compound & symmetry & system & functional & IP [eV] \\
\hline
Sr2Bi2O2S3 & C2/m & (20-1) surface & r²SCAN & 5.28 \\
(201) RaNbO$_2$N surface & P4/mmm & - & r²SCAN+rVV10 & 4.43 \\
Li2ZnF4 & P4122 & (110) surface & r²SCAN & 7.61 \\
(110) Ag$_2$TaNbO$_6$ surface & P4/mmm & - & r²SCAN & 6.46 \\
KMgSb & P4/nmm & (001) surface & r²SCAN+rVV10 & 2.40 \\
(33$\bar{2}$) BaHg$_{12}$Cd$_{11}$O$_{24}$ surface & C2/m & - & r²SCAN & 5.18 \\
chalcopyrite AgInSe2 & I-42d & (110) surface & r²SCAN+rVV10 & 5.85 \\
(111) Mg$_2$Si surface & Fm$\bar{3}$m & - & r²SCAN+rVV10 & 3.39 \\